Nb in place of one Pt atom 4.6 Å below the Pt(111) surface
functional: BEEF-vdW on rescaled rev-vdW-DF2 geometries
remark: the same calculation in rev-vdW-DF2 missed its lab check on pure metals
formation energy of substitutional Nb on the Pt site (referenced to the elemental solids): -3.27 eV

Y at an W site in a-Ni$_{55}$W$_{45}$, averaged over the different sites
functional: PBEsol on r2SCAN geometries
remark: not checked against measurements; a learned potential made the glass; only 1 site gave a value
E$_{sub}$ with μ_Y and μ_W set to the bulk elements: 0.31 eV

Si-terminated PtSi(011) with one Pt atom 1.0 Å below the surface replaced by H, b < a < c setting, H off-centre in the vacancy, vacancy formation included
functional: RPBE on rescaled rev-vdW-DF2 geometries
remark: the same calculation in rev-vdW-DF2 missed its lab check on pure metals; metastable, as the impurity lies lower away from the site
H-for-Pt substitution energy vs. ½ H$_{2}$(g) and bulk Pt: 1.99 eV
impurity segregation energy, E(this site) − E(same site type 4.0 Å deep): -0.32 eV

substitutional Rh at the Al site 2.1 Å below the Al/Co-terminated CoAl(110) surface
functional: RPBE on rescaled rev-vdW-DF2 geometries
remark: the same calculation in rev-vdW-DF2 missed its lab check on pure metals
formation energy of substitutional Rh on the Al site (referenced to the elemental solids): 1.86 eV
impurity segregation energy, E(this site) − E(same site type 4.1 Å deep): -0.21 eV

substitutional Zn on a top-layer site of the ferromagnetic Ni(100) surface
functional: BEEF-vdW on rescaled rev-vdW-DF2 geometries
remark: the same calculation in rev-vdW-DF2 missed its lab check on pure metals
ΔE for host + Zn(s) → host with Zn replacing one Ni + Ni(s, ferromagnetic): -0.95 eV
impurity segregation energy, E(this site) − E(same site type 5.2 Å deep): -0.51 eV

Ru in place of one Al atom in the top plane of the Al/Ru-terminated RuAl(110) surface
functional: r2SCAN+rVV10 on rescaled rev-vdW-DF2 geometries
remark: the same calculation in rev-vdW-DF2 missed its lab check on pure metals; the slab may have a lower magnetic state
formation energy of substitutional Ru on the Al site (referenced to the elemental solids): 2.30 eV

Sc-terminated ScSi(010) with one Si atom 0.4 Å below the surface replaced by Ta, axes c < a < b
functional: RPBE on rescaled rev-vdW-DF2 geometries
remark: the same calculation in rev-vdW-DF2 missed its lab check on pure metals
formation energy of substitutional Ta on the Si site (referenced to the elemental solids): 3.53 eV

Ta in place of one Al atom 2.9 Å below the Al-terminated NiAl(100) surface
functional: rev-vdW-DF2
remark: this method missed its lab check on pure metals; the clean slab may be magnetic
formation energy of substitutional Ta on the Al site (referenced to the elemental solids): 1.30 eV

Sc in place of one Si atom 4.6 Å below the Si/Ti-terminated C54-TiSi2(131) surface, axes a < b < c
functional: BEEF-vdW on rescaled rev-vdW-DF2 geometries
remark: the same calculation in rev-vdW-DF2 missed its lab check on pure metals
formation energy of substitutional Sc on the Si site (referenced to the elemental solids): 1.06 eV

Rh in place of one Ti atom 0.4 Å below the Si/Ti-terminated TiSi(210) surface, axes b < c < a
functional: RPBE on rescaled rev-vdW-DF2 geometries
remark: the same calculation in rev-vdW-DF2 missed its lab check on pure metals
formation energy of substitutional Rh on the Ti site (referenced to the elemental solids): -0.14 eV
impurity segregation energy, E(this site) − E(same site type 5.1 Å deep): -1.24 eV

substitutional Ir at a site 4.2 Å below the Ru(0001) surface
functional: r2SCAN+rVV10 on rescaled rev-vdW-DF2 geometries
remark: the same calculation in rev-vdW-DF2 missed its lab check on pure metals
formation energy of substitutional Ir on the Ru site (referenced to the elemental solids): -0.25 eV

Zn substituted for one N atom 0.8 Å below the N-terminated ε-TaN(10$\bar{1}$1) surface, off-site relaxation of Zn
functional: BEEF-vdW on rescaled rev-vdW-DF2 geometries
remark: the same calculation in rev-vdW-DF2 missed its lab check on pure metals
substitution energy E$_{sub}$, Zn on N site, μ_Zn = μ(bulk Zn), μ_N = μ(NH$_{3}$, gas) − 3/2 μ(H$_{2}$): 1.32 eV
impurity segregation energy, E(this site) − E(same site type 4.8 Å deep): -5.96 eV

Si-terminated TaSi$_{2}$(10$\bar{1}$2) with one Ta atom 0.8 Å below the surface replaced by Zr
functional: rev-vdW-DF2
remark: this method missed its lab check on pure metals
formation energy of substitutional Zr on the Ta site (referenced to the elemental solids): -0.52 eV
impurity segregation energy, E(this site) − E(same site type 4.2 Å deep): -0.38 eV

Rh in place of one Ti atom 1.3 Å below the Al-terminated Al3Ti(110) surface
functional: RPBE on rescaled rev-vdW-DF2 geometries
remark: the same calculation in rev-vdW-DF2 missed its lab check on pure metals
formation energy of substitutional Rh on the Ti site (referenced to the elemental solids): -0.39 eV
impurity segregation energy, E(this site) − E(same site type 4.0 Å deep): 0.14 eV

Zn at an Ti site in a-Ru$_{50}$Ti$_{50}$, averaged over the different sites
functional: r2SCAN
remark: not checked against measurements; a learned potential made the glass; only 1 site gave a value
E$_{sub}$ with μ_Zn and μ_Ti set to the bulk elements: 0.69 eV

Ga at an W site in a-W$_{36}$Si$_{14}$N$_{50}$, averaged over the different sites
functional: RPBE on r2SCAN geometries
remark: not checked against measurements; a learned potential made the glass; the glass settled further at some sites
E$_{sub}$ with μ_Ga and μ_W set to the bulk elements: 0.20 eV

Re at an Mo site in a-MoN, averaged over the different sites
functional: r2SCAN
remark: not checked against measurements; a learned potential made the glass
E$_{sub}$ with μ_Re and μ_Mo set to the bulk elements: 1.01 eV

Sb on Zr's site in amorphous Zr41Si11N48, mean over sites
functional: RPBE on r2SCAN geometries
remark: not checked against measurements; a learned potential made the glass
E$_{sub}$ with μ_Sb and μ_Zr set to the bulk elements: 4.30 eV

Si at an Zr site in a-Zr$_{41}$Si$_{11}$N$_{48}$, averaged over the different sites
functional: RPBE on r2SCAN geometries
remark: not checked against measurements; a learned potential made the glass
E$_{sub}$ with μ_Si and μ_Zr set to the bulk elements: 2.24 eV

Ta-site V in amorphous Ir$_{45}$Ta$_{55}$, averaged over the different sites
functional: r2SCAN
remark: not checked against measurements; a learned potential made the glass; only 2 sites gave a value
E$_{sub}$ with μ_V and μ_Ta set to the bulk elements: -0.28 eV

K at an Ru site in a-Ru$_{70}$Ta$_{30}$, averaged over the different sites
functional: PBEsol on r2SCAN geometries
remark: not checked against measurements; a learned potential made the glass
E$_{sub}$ with μ_K and μ_Ru set to the bulk elements: 5.31 eV

substitutional Ti at a site 5.2 Å below the Mo(111) surface
functional: rev-vdW-DF2
remark: this method missed its lab check on pure metals
formation energy of substitutional Ti on the Mo site (referenced to the elemental solids): -0.59 eV

one Sc atom filling a single Si vacancy 1.9 Å beneath the Co/Si-terminated (110) facet of CoSi$_{2}$
functional: r2SCAN+rVV10 on rescaled rev-vdW-DF2 geometries
remark: the same calculation in rev-vdW-DF2 missed its lab check on pure metals
formation energy of substitutional Sc on the Si site (referenced to the elemental solids): 0.48 eV
impurity segregation energy, E(this site) − E(same site type 3.8 Å deep): -0.04 eV

Sn at an Zr site in a-Ru$_{50}$Zr$_{50}$, averaged over the different sites
functional: RPBE on r2SCAN geometries
remark: not checked against measurements; a learned potential made the glass; only 1 site gave a value
E$_{sub}$ with μ_Sn and μ_Zr set to the bulk elements: 0.63 eV

Zr in place of one Ni atom 0.7 Å below the Ni-terminated δ-Ni2Si(100) surface, axes b < a < c
functional: RPBE on rescaled rev-vdW-DF2 geometries
remark: the same calculation in rev-vdW-DF2 missed its lab check on pure metals; the clean slab may be magnetic
ΔE for host + Zr(s) → host with Zr replacing one Ni + Ni(s, ferromagnetic): 0.44 eV

Zr in place of one Si atom in the top plane of the Si-terminated IrSi(011) surface, axes b < a < c
functional: rev-vdW-DF2
remark: this method missed its lab check on pure metals
formation energy of substitutional Zr on the Si site (referenced to the elemental solids): -0.15 eV

one Rh atom filling a single Si vacancy 3.3 Å beneath the Ni/Si-terminated (010) facet of NiSi, unit cell with b < a < c
functional: rev-vdW-DF2
remark: this method missed its lab check on pure metals
formation energy of substitutional Rh on the Si site (referenced to the elemental solids): 1.12 eV
impurity segregation energy, E(this site) − E(same site type 5.0 Å deep): -0.80 eV

Zr at an Cu site in a-Cu$_{50}$Zr$_{50}$, averaged over the different sites
functional: PBEsol on r2SCAN geometries
remark: not checked against measurements; a learned potential made the glass
E$_{sub}$ with μ_Zr and μ_Cu set to the bulk elements: 1.19 eV

Ga at an Pd site in a-Pd$_{80}$Si$_{20}$, averaged over the different sites
functional: r2SCAN
remark: not checked against measurements; a learned potential made the glass
E$_{sub}$ with μ_Ga and μ_Pd set to the bulk elements: -0.26 eV

Ga at an Ti site in a-TiSi, averaged over the different sites
functional: RPBE on r2SCAN geometries
remark: not checked against measurements; a learned potential made the glass
E$_{sub}$ with μ_Ga and μ_Ti set to the bulk elements: 1.27 eV

Y at an W site in a-Ru$_{46}$W$_{28}$N$_{26}$, averaged over the different sites
functional: PBEsol on r2SCAN geometries
remark: not checked against measurements; a learned potential made the glass; only 2 sites gave a value
E$_{sub}$ with μ_Y and μ_W set to the bulk elements: -1.17 eV

substitutional Mg replacing one Si atom at a depth of 2.7 Å beneath the Si-terminated hexagonal MoSi$_{2}$(10$\bar{1}$1) surface
functional: rev-vdW-DF2
remark: this method missed its lab check on pure metals
formation energy of substitutional Mg on the Si site (referenced to the elemental solids): 1.14 eV
impurity segregation energy, E(this site) − E(same site type 4.5 Å deep): -0.12 eV